Relaxed structures from a DFT study of interstitial O near the interface of amorphous ZrO2 on amorphous Al2O3

They can include metastable forms and reference structures, such as a clean host or a free molecule. Learned potentials proposed many of the starting structures, and made any amorphous part.

A periodic cell (Al52O159Zr40, charge +1, net moment 1 μB), relaxed in r2SCAN:
251
Lattice="11 0 0 0 11 0 0 0 23.5601" pbc="T T T"
O 0.708 4.522 0.1
Zr 0.013 6.55 0.177
Zr 1.12 9.485 0.288
Zr 4.61 2.249 0.422
O 2.318 0.154 0.496
O 9.6 3.093 0.506
O 3.837 5.375 0.49
O 6.953 7.191 0.518
Zr 8.099 1.796 0.788
O 9.871 8.173 0.993
Zr 7.916 8.879 1.02
Zr 4.412 10.009 1.032
O 1.372 7.654 1.424
O 4.308 7.75 1.43
O 8.515 10.92 1.374
O 0.84 1.932 1.622
O 7.442 4.947 1.576
O 6.22 9.793 1.77
Zr 5.396 5.748 1.893
O 4.295 1.036 1.983
O 4.99 3.636 2.031
Zr 10.982 3.787 2.143
O 10.187 5.756 2.076
O 0.579 9.97 2.238
O 6.928 1.61 2.554
Zr 2.013 0.599 2.744
O 3.184 9.821 2.673
Zr 10.63 8.198 2.909
O 1.654 4.304 2.983
O 8.46 8.97 3.084
Zr 2.963 7.873 3.24
Zr 8.341 5.347 3.367
O 3.943 6.096 3.367
O 6.672 6.689 3.355
Zr 7.409 10.784 3.394
Zr 5.175 2.321 3.594
O 9.531 3.594 3.622
O 1.181 7.087 3.906
O 3.271 1.574 4.108
O 9.028 0.71 4.24
O 6.982 3.931 4.206
O 9.435 6.99 4.312
O 0.962 0.732 4.476
Zr 2.72 4.851 4.541
O 6.063 9.607 4.454
O 4.445 3.837 4.73
O 10.955 9.063 4.82
Zr 7.48 7.951 4.859
Zr 8.351 2.511 5.052
O 6.473 1.477 5.159
O 3.42 8.343 5.156
Zr 10.382 10.831 5.548
O 1.731 3.347 5.595
O 7.573 6.005 5.692
Zr 0.111 7.158 5.741
O 8.527 9.569 5.712
Zr 2.335 1.391 5.977
Zr 5.895 4.742 5.965
O 1.693 5.869 6.029
Zr 4.784 9.45 6.124
O 4.177 0.423 6.297
O 10.062 1.98 6.299
O 4.232 5.901 6.412
O 10.231 5.436 6.468
O 6.443 8.294 6.613
O 7.763 3.531 6.72
O 1.334 10.833 6.799
O 4.939 3.245 7.19
Zr 0.725 4.126 7.183
Zr 5.788 1.378 7.438
O 1.019 8.035 7.356
Zr 2.917 6.898 7.535
O 7.809 0.781 7.61
Zr 8.473 5.35 7.602
Zr 7.848 9.542 7.642
O 9.966 10.431 7.606
O 1.612 2.345 7.91
O 8.872 7.548 7.909
O 3.713 8.754 7.931
O 6.41 5.354 7.958
O 5.841 10.316 7.958
Zr 9.549 1.602 8.26
O 10.021 3.748 8.426
O 1.73 5.383 8.413
Zr 0.774 9.816 8.436
O 3.999 0.973 8.921
Zr 5.143 4.214 9.005
O 6.192 2.408 9.25
O 4.095 6.131 9.438
O 0.043 0.763 9.532
Zr 4.324 10.008 9.519
O 8.507 5.576 9.647
O 8.461 9.543 9.64
O 3.288 3.631 9.714
Zr 2.237 1.757 9.789
Zr 9.339 7.551 9.941
O 2.195 10.414 9.866
O 8.953 2.2 10.133
O 2.067 7.505 10.076
O 5.89 8.512 10.133
O 0.037 8.716 10.096
O 0.036 5.979 10.174
Zr 2.213 5.289 10.391
Zr 9.619 4.083 10.602
O 0.946 3.677 10.663
O 5.699 10.944 10.833
Zr 5.58 1.919 11.125
O 5.6 4.119 11.073
Zr 4.745 7.183 11.081
O 3.652 8.887 11.33
Zr 7.284 9.741 11.271
O 10.257 6.152 11.402
Zr 10.183 0.893 11.468
O 3.658 1.696 11.476
Zr 1.53 9.012 11.592
O 8.374 7.96 11.658
O 1.267 1.419 11.817
O 8.184 0.457 11.979
O 3.223 6.053 12.091
O 8.278 4.44 12.223
O 10.205 2.78 12.263
Al 6.571 4.768 12.336
O 6.262 6.527 12.272
O 10.926 10.12 12.318
Al 0.915 3.192 12.386
Al 2.729 1.246 12.94
O 6.437 2.194 12.955
O 1.153 7.5 13.034
Al 10.817 6.336 13.123
O 0.723 4.827 13.216
Al 7.563 7.414 13.185
O 6.904 9.15 13.229
O 2.13 10.458 13.385
Al 8.104 1.41 13.553
O 2.248 2.938 13.562
O 4.248 0.657 13.816
O 9.116 6.384 13.766
Al 2.789 6.629 13.773
O 9.817 0.782 13.864
O 6.626 4.627 14.103
O 3.59 8.221 14.125
Al 0.315 10.706 14.064
Al 8.412 4.577 14.18
Al 5.598 1.58 14.411
Al 3.592 10.035 14.445
O 8.655 2.853 14.504
O 4.383 5.879 14.603
O 7.011 0.532 14.743
Al 1.548 4.116 14.852
O 6.771 7.319 14.93
Al 6.839 9.767 14.885
O 0.876 1.222 15.054
Al 10.238 2.15 15.098
O 1.958 5.876 15.234
Al 4.922 7.551 15.177
Al 5.378 4.633 15.322
O 10.822 9.661 15.397
O 10.841 3.872 15.481
O 5.176 9.524 15.479
O 5.181 2.832 15.592
O 8.227 9.201 15.821
O 8.436 5.231 15.985
O 3.059 10.823 15.955
Al 8.21 7.323 16.083
Al 2.182 1.359 16.23
O 2.383 3.216 16.178
O 9.99 7.103 16.378
O 9.668 1.242 16.51
Al 9.324 10.442 16.543
Al 10.242 5.205 16.63
Al 0.058 8.48 16.693
O 4.303 7.342 16.828
Al 2.269 6.282 16.989
O 5.834 4.915 17.062
Al 4.329 10.318 17.187
O 1.629 7.947 17.339
Al 5.49 2.41 17.354
O 5.299 0.732 17.504
O 7.234 2.87 17.538
Al 7.621 4.685 17.509
O 0.715 5.538 17.55
Al 8.513 1.685 17.737
O 7.353 7.163 17.66
O 8.005 0.009 17.773
O 10.336 9.709 17.818
O 2.448 1.56 17.936
Al 2.506 3.405 17.971
Al 5.603 7.619 17.977
O 9.569 4.385 18.112
O 3.169 5.192 18.078
O 5.511 9.338 18.192
O 2.956 10.091 18.397
O 4.37 3.168 18.579
Al 4.872 4.983 18.629
Al 6.853 10.273 18.848
Al 2.115 8.678 18.881
O 1.13 3.568 19.133
Al 0.12 5.077 19.23
O 9.13 2.059 19.315
O 7.597 5.136 19.253
O 5.295 6.589 19.339
Al 2.641 0.527 19.446
Al 8.015 6.984 19.427
Al 10.66 10.388 19.426
O 9.745 6.862 19.639
O 7.659 8.878 19.637
O 0.816 0.647 19.734
Al 8.786 3.841 19.767
O 0.663 9 19.847
O 6.665 0.438 20.249
O 1.095 6.239 20.229
O 3.025 7.925 20.165
Al 0.936 2.324 20.375
O 5.302 4.433 20.427
O 2.694 2.02 20.473
Al 3.927 3.227 20.583
Al 10.99 7.571 20.616
O 9.41 10.781 20.575
Al 8.232 1.277 20.692
O 10.221 4.244 20.734
O 3.704 10.661 20.758
O 7.789 3.03 21.018
Al 2.674 6.322 21.018
Al 5.751 6.075 21.115
O 7.268 6.996 21.137
Al 7.219 8.733 21.334
Al 3.946 8.917 21.34
Al 5.245 0.307 21.431
O 2.946 4.549 21.353
O 5.019 2.229 21.589
O 5.636 9.389 21.649
Al 6.343 3.457 21.819
O 4.367 6.955 21.886
O 0.4 2.414 22.084
O 0.076 8.092 22.32
Al 9.461 10.627 22.331
O 8.409 1.021 22.472
Al 10.313 3.864 22.538
O 6.403 5.07 22.526
O 8.325 9.296 22.58
O 2.008 6.411 22.739
O 9.382 5.512 22.928
O 3.135 8.901 23.029
O 0.017 10.96 23.04
Al 2.483 4.559 23.125
O 5.092 0.354 23.219
O 2.737 2.786 23.431
Al 1.249 1.541 23.451
O 6.543 2.724 23.491
Al 7.719 5.696 23.507
Al 3.51 7.098 23.509

A periodic cell (Al52O159Zr40, charge +2), relaxed in HSE06:
251
Lattice="11 0 0 0 11 0 0 0 23.5601" pbc="T T T"
O 0.695 4.514 0.109
Zr 10.975 6.526 0.197
Zr 1.133 9.483 0.245
Zr 4.611 2.232 0.427
O 2.324 0.148 0.502
O 9.597 3.053 0.519
O 3.849 5.384 0.515
O 6.87 7.17 0.511
Zr 8.089 1.773 0.768
Zr 7.859 8.84 1.025
O 9.727 8.028 1.05
Zr 4.381 10.016 1.059
O 1.25 7.701 1.394
O 8.458 10.89 1.363
O 4.257 7.759 1.477
O 0.851 1.911 1.627
O 7.424 4.963 1.572
O 6.177 9.769 1.794
Zr 5.407 5.747 1.901
O 4.298 1.025 1.992
O 4.991 3.622 2.037
Zr 10.969 3.752 2.141
O 10.172 5.653 2.067
O 0.538 10.014 2.175
O 6.944 1.615 2.557
Zr 2.003 0.594 2.748
O 3.153 9.815 2.721
Zr 10.65 8.281 2.87
O 1.648 4.268 2.987
O 8.437 8.994 3.097
Zr 8.369 5.348 3.336
Zr 3.03 7.884 3.337
O 3.961 6.09 3.397
O 6.704 6.691 3.359
Zr 7.406 10.781 3.354
Zr 5.198 2.316 3.588
O 9.531 3.569 3.619
O 1.218 7.173 3.857
O 3.289 1.564 4.116
O 7.012 3.934 4.189
O 9.004 0.664 4.268
O 9.472 7.002 4.271
O 0.979 0.728 4.48
Zr 2.749 4.784 4.496
O 6.103 9.635 4.494
O 4.482 3.814 4.732
O 10.98 9.086 4.783
Zr 7.52 7.956 4.857
Zr 8.37 2.493 5.029
O 6.485 1.514 5.188
O 3.503 8.288 5.281
O 1.756 3.349 5.631
Zr 10.394 10.82 5.559
O 7.628 6.009 5.675
Zr 0.144 7.172 5.672
O 8.612 9.501 5.77
Zr 5.961 4.714 5.931
O 1.741 5.882 5.931
Zr 2.367 1.403 5.958
Zr 4.872 9.51 6.177
O 10.055 1.922 6.29
O 4.198 0.467 6.394
O 4.298 5.86 6.413
O 10.301 5.454 6.471
O 6.498 8.322 6.627
O 7.803 3.55 6.682
O 1.383 10.841 6.782
O 5.022 3.277 7.195
Zr 0.782 4.168 7.198
Zr 2.996 6.968 7.341
O 1.053 8.072 7.254
Zr 5.871 1.43 7.488
Zr 8.521 5.339 7.55
O 10.058 10.408 7.625
O 7.877 0.759 7.686
Zr 7.929 9.526 7.664
O 1.648 2.349 7.929
O 6.469 5.4 7.915
O 8.893 7.5 7.937
O 3.723 8.803 7.95
O 5.9 10.332 7.96
Zr 9.647 1.559 8.26
O 10.086 3.735 8.41
O 1.761 5.521 8.36
Zr 0.954 9.828 8.392
Zr 5.214 4.301 8.966
O 4.259 1.109 9.081
O 6.333 2.554 9.227
O 4.041 6.25 9.442
Zr 4.405 10.066 9.529
O 0.088 0.715 9.563
O 3.344 3.686 9.621
O 8.518 5.537 9.619
O 8.565 9.443 9.667
O 2.334 10.615 9.724
Zr 2.276 1.783 9.809
Zr 9.307 7.423 9.944
O 1.525 8.07 9.953
O 9.036 2.169 10.125
O 0.187 8.586 10.148
O 0.056 5.945 10.208
O 5.907 8.543 10.154
Zr 2.269 5.253 10.283
Zr 9.609 4.048 10.594
O 1.077 3.642 10.658
O 5.779 10.951 10.884
Zr 5.539 1.936 10.994
O 5.547 4.155 11.043
Zr 4.73 7.248 11.089
O 3.62 8.938 11.261
Zr 7.35 9.722 11.274
O 10.278 6.077 11.408
Zr 10.231 0.924 11.476
O 3.642 1.788 11.5
O 8.38 7.89 11.648
O 1.285 1.415 11.849
Zr 1.58 9.034 11.85
O 8.267 0.414 11.96
O 3.091 6.189 11.993
O 10.252 2.834 12.223
O 8.249 4.416 12.164
Al 6.548 4.753 12.302
O 6.23 6.522 12.253
O 10.957 10.13 12.341
Al 0.961 3.216 12.394
O 6.426 2.161 12.853
Al 2.746 1.281 12.963
Al 10.793 6.292 13.14
O 1.081 7.513 13.101
O 0.764 4.835 13.243
Al 7.546 7.375 13.177
O 6.949 9.126 13.205
O 2.131 10.463 13.432
Al 8.096 1.408 13.499
O 2.246 2.936 13.605
O 4.235 0.659 13.818
O 9.842 0.832 13.827
O 9.096 6.327 13.753
Al 2.774 6.593 13.779
O 6.605 4.616 14.067
O 3.557 8.219 14.081
Al 0.291 10.744 14.111
Al 8.383 4.571 14.172
Al 5.605 1.595 14.339
O 8.639 2.851 14.456
O 4.368 5.875 14.538
Al 3.615 10.044 14.476
O 7.004 0.529 14.68
Al 1.532 4.104 14.891
O 6.762 7.297 14.909
Al 6.837 9.767 14.852
O 0.852 1.222 15.102
Al 10.208 2.159 15.105
Al 4.909 7.553 15.146
Al 5.362 4.633 15.296
O 1.96 5.863 15.257
O 5.173 9.502 15.419
O 10.784 9.667 15.406
O 5.181 2.829 15.545
O 10.816 3.872 15.489
O 8.195 9.196 15.822
O 8.409 5.217 15.984
O 3.057 10.821 15.975
Al 8.181 7.32 16.086
O 2.366 3.204 16.207
Al 2.169 1.355 16.258
O 9.961 7.103 16.367
O 9.597 1.231 16.484
Al 10.205 5.201 16.643
Al 9.286 10.432 16.559
Al 0.028 8.48 16.701
O 4.309 7.329 16.793
O 5.8 4.901 17.041
Al 2.224 6.272 17.011
Al 4.293 10.341 17.233
Al 5.462 2.42 17.322
O 1.601 7.945 17.353
O 5.277 0.744 17.499
O 7.205 2.868 17.524
Al 7.587 4.679 17.507
O 0.671 5.544 17.567
Al 8.464 1.67 17.732
O 7.332 7.142 17.657
O 10.318 9.713 17.824
O 7.974 10.991 17.783
O 2.424 1.548 17.961
Al 2.495 3.394 17.996
Al 5.585 7.61 17.961
O 9.539 4.376 18.12
O 3.136 5.196 18.089
O 5.486 9.333 18.174
O 2.923 10.085 18.425
O 4.346 3.171 18.557
Al 4.842 4.976 18.62
Al 2.076 8.671 18.904
Al 6.828 10.253 18.859
O 1.113 3.571 19.144
Al 0.088 5.07 19.25
O 9.092 2.035 19.304
O 7.564 5.116 19.254
O 5.275 6.582 19.327
Al 7.983 6.958 19.435
Al 10.636 10.385 19.438
Al 2.609 0.524 19.474
O 7.621 8.851 19.638
O 9.713 6.836 19.664
O 0.788 0.645 19.761
Al 8.758 3.817 19.762
O 0.62 8.986 19.863
O 2.984 7.919 20.19
O 6.636 0.416 20.258
O 1.057 6.226 20.27
Al 0.911 2.332 20.388
O 5.265 4.423 20.421
O 2.672 2.025 20.481
Al 3.897 3.232 20.612
Al 10.95 7.558 20.641
O 9.375 10.754 20.579
Al 8.207 1.254 20.688
O 10.198 4.194 20.738
O 3.675 10.655 20.779
O 7.759 3.001 21.007
Al 5.722 6.059 21.109
Al 2.64 6.321 21.051
O 7.239 6.981 21.145
Al 7.193 8.718 21.337
Al 3.929 8.906 21.347
Al 5.222 0.289 21.443
O 2.926 4.553 21.387
O 4.989 2.225 21.614
O 5.614 9.381 21.641
Al 6.325 3.438 21.817
O 4.346 6.951 21.889
O 0.405 2.405 22.106
Al 9.438 10.599 22.334
O 0.035 8.077 22.352
O 8.401 1.004 22.469
O 6.383 5.048 22.512
Al 10.301 3.844 22.552
O 8.288 9.276 22.6
O 2.001 6.415 22.784
O 9.356 5.482 22.931
O 3.138 8.899 23.047
O 0.006 10.926 23.022
O 5.074 0.335 23.234
Al 2.48 4.566 23.157
Al 1.265 1.547 23.461
O 6.535 2.702 23.494
O 2.748 2.792 23.458
Al 7.688 5.694 23.49
Al 3.518 7.096 23.526

A periodic cell (Al52O159Zr40, charge +2), relaxed in HSE06:
251
Lattice="11 0 0 0 11 0 0 0 23.5601" pbc="T T T"
O 0.681 4.519 0.122
Zr 10.967 6.531 0.211
Zr 1.108 9.489 0.261
Zr 4.599 2.247 0.438
O 2.305 0.152 0.501
O 9.576 3.067 0.538
O 3.841 5.388 0.514
O 6.867 7.164 0.521
Zr 8.072 1.783 0.773
O 9.733 8.049 1.045
Zr 7.853 8.839 1.013
Zr 4.372 10.022 1.061
O 8.452 10.894 1.349
O 1.252 7.695 1.41
O 4.252 7.763 1.477
O 0.836 1.92 1.628
O 7.415 4.957 1.58
O 6.173 9.77 1.78
Zr 5.402 5.752 1.904
O 4.281 1.029 1.991
O 4.979 3.624 2.041
O 10.162 5.669 2.076
Zr 10.965 3.757 2.152
O 0.53 10.009 2.184
O 6.927 1.609 2.55
Zr 1.994 0.598 2.747
O 3.147 9.816 2.721
Zr 10.639 8.263 2.883
O 1.65 4.277 2.975
O 8.433 8.986 3.083
Zr 8.359 5.349 3.35
Zr 3.014 7.884 3.326
Zr 7.411 10.777 3.342
O 3.954 6.095 3.392
O 6.693 6.693 3.356
Zr 5.187 2.308 3.591
O 9.528 3.581 3.63
O 1.211 7.163 3.871
O 3.293 1.541 4.124
O 8.998 0.676 4.246
O 7.001 3.925 4.18
O 9.472 7.006 4.284
O 0.953 0.763 4.445
Zr 2.746 4.789 4.493
O 6.098 9.644 4.475
O 4.471 3.806 4.729
Zr 7.521 7.956 4.848
O 10.99 9.08 4.786
Zr 8.37 2.49 5.023
O 6.473 1.517 5.192
O 3.497 8.293 5.277
Zr 10.404 10.826 5.542
O 1.74 3.355 5.614
O 7.633 5.993 5.644
Zr 0.15 7.185 5.699
O 8.617 9.507 5.736
Zr 5.957 4.715 5.915
O 1.741 5.885 5.932
Zr 2.353 1.4 5.96
Zr 4.872 9.527 6.152
O 10.048 1.929 6.272
O 4.182 0.471 6.427
O 4.302 5.86 6.367
O 10.315 5.446 6.477
O 6.498 8.325 6.602
O 7.79 3.542 6.677
O 1.323 10.855 6.718
O 5.022 3.298 7.199
Zr 0.808 4.177 7.197
Zr 3.023 6.989 7.302
O 1.098 8.079 7.277
Zr 5.908 1.469 7.474
Zr 8.526 5.327 7.529
Zr 7.932 9.534 7.631
O 10.041 10.435 7.612
O 7.884 0.771 7.664
O 1.703 2.364 7.908
O 6.469 5.426 7.9
O 8.88 7.468 7.894
O 3.796 8.773 7.932
O 5.923 10.345 7.927
Zr 9.666 1.538 8.24
O 10.134 3.692 8.415
O 1.794 5.553 8.358
Zr 0.953 9.864 8.413
Zr 5.238 4.32 8.961
O 4.433 1.19 9.107
O 6.437 2.636 9.203
O 2.486 10.756 9.443
O 0.153 0.719 9.546
O 4.063 6.244 9.459
Zr 4.466 10.097 9.469
O 3.347 3.694 9.617
O 8.579 5.475 9.586
O 8.498 9.408 9.614
Zr 2.344 1.798 9.781
Zr 9.317 7.398 9.903
O 10.9 8.787 9.936
O 9.059 2.093 10.121
O 0.169 6.123 10.215
O 1.275 8.513 10.195
O 5.895 8.53 10.154
Zr 2.268 5.251 10.271
Zr 9.614 3.964 10.582
O 1.035 3.686 10.677
Zr 5.612 1.93 10.931
O 5.82 10.932 10.888
O 5.535 4.14 11.047
Zr 4.732 7.251 11.078
O 3.581 8.952 11.191
Zr 7.377 9.69 11.254
O 10.333 6.011 11.382
Zr 10.323 0.825 11.454
O 3.715 1.796 11.487
O 8.391 7.843 11.615
O 1.362 1.399 11.819
O 8.361 0.337 11.956
O 3.018 6.269 11.986
O 8.265 4.381 12.143
O 10.268 2.731 12.208
O 6.23 6.495 12.237
Zr 1.786 8.935 12.214
Al 6.561 4.728 12.286
Al 0.962 3.179 12.398
O 0.11 10.056 12.392
O 6.51 2.135 12.812
Al 2.824 1.305 12.948
Al 10.763 6.213 13.135
Al 7.566 7.336 13.149
O 7.006 9.088 13.182
O 0.731 4.76 13.294
O 1.045 7.405 13.295
Al 8.167 1.383 13.459
O 2.257 2.91 13.618
O 2.196 10.53 13.55
O 9.078 6.272 13.744
O 4.304 0.681 13.818
O 9.889 0.798 13.848
Al 2.748 6.534 13.818
O 3.478 8.24 14.003
O 6.597 4.568 14.054
Al 8.374 4.54 14.183
Al 0.321 10.746 14.17
Al 5.686 1.613 14.308
O 8.675 2.828 14.444
O 4.38 5.877 14.489
Al 3.704 10.095 14.528
O 7.058 0.517 14.661
Al 6.885 9.757 14.802
Al 1.528 4.062 14.921
O 6.778 7.247 14.88
Al 10.22 2.138 15.137
Al 4.923 7.558 15.088
O 0.862 1.213 15.174
Al 5.358 4.624 15.291
O 2 5.793 15.3
O 5.224 9.43 15.283
O 10.806 9.653 15.437
O 10.827 3.836 15.549
O 5.215 2.798 15.558
O 8.203 9.179 15.817
O 8.406 5.184 15.987
O 3.158 10.868 16.03
Al 8.171 7.307 16.073
O 2.399 3.19 16.233
Al 2.19 1.366 16.297
O 9.945 7.084 16.369
O 9.596 1.215 16.504
Al 9.271 10.419 16.578
Al 10.201 5.189 16.658
O 4.296 7.309 16.73
Al 0.011 8.458 16.722
O 5.782 4.889 17.038
Al 2.231 6.268 17.03
Al 5.474 2.421 17.353
O 1.594 7.942 17.372
Al 4.209 10.432 17.411
O 7.212 2.872 17.534
Al 7.571 4.686 17.51
O 0.665 5.557 17.577
O 7.301 7.138 17.633
O 5.322 0.741 17.67
Al 8.464 1.667 17.744
O 10.294 9.694 17.845
O 7.954 10.993 17.776
Al 5.549 7.608 17.924
O 2.453 1.541 18.002
Al 2.506 3.398 18.023
O 9.536 4.392 18.145
O 3.13 5.201 18.124
O 5.409 9.328 18.153
O 2.823 10.105 18.489
O 4.347 3.176 18.57
Al 4.839 4.979 18.638
Al 6.741 10.309 18.822
Al 2.018 8.659 18.94
O 1.102 3.574 19.136
Al 0.08 5.07 19.248
O 9.083 2.038 19.316
O 7.538 5.124 19.251
O 5.261 6.597 19.31
Al 7.937 6.986 19.421
Al 2.543 0.546 19.548
Al 10.598 10.392 19.452
O 7.541 8.882 19.595
O 9.665 6.865 19.672
O 0.731 0.677 19.778
Al 8.742 3.826 19.768
O 0.577 8.996 19.898
O 2.957 7.927 20.206
O 6.609 0.427 20.273
O 1.023 6.24 20.275
Al 0.85 2.371 20.408
O 5.231 4.445 20.436
O 2.619 2.053 20.522
Al 3.863 3.247 20.641
O 9.334 10.751 20.587
Al 8.181 1.259 20.693
O 10.2 4.173 20.742
Al 10.901 7.561 20.661
O 3.644 10.674 20.801
O 7.729 3.01 20.997
Al 5.706 6.082 21.114
Al 2.608 6.33 21.064
O 7.21 7.017 21.129
Al 7.163 8.757 21.306
O 2.891 4.567 21.398
Al 3.902 8.915 21.364
Al 5.2 0.303 21.457
O 4.966 2.24 21.621
O 5.582 9.398 21.648
Al 6.306 3.453 21.82
O 4.326 6.962 21.893
O 0.375 2.41 22.132
Al 9.412 10.61 22.345
O 0.015 8.072 22.365
O 8.388 1.026 22.471
O 6.384 5.066 22.504
Al 10.285 3.849 22.573
O 8.259 9.285 22.586
O 1.983 6.422 22.796
O 9.347 5.483 22.93
O 10.986 10.923 23.021
O 3.118 8.905 23.058
O 5.064 0.351 23.243
Al 2.464 4.573 23.172
Al 1.255 1.554 23.468
O 6.522 2.718 23.493
O 2.735 2.8 23.464
Al 7.684 5.689 23.504
Al 3.503 7.102 23.533
